DFT results

Compound; Space group; Case; Theory; Remark; Energy of substitution [eV]
monoclinic Ge1 Si5; Cc; phosphorus on the silicon site (site 3 of 5), 1 in 60; vdW-DF2; doubtful: it includes the strain energy of another functional's geometry; 0.64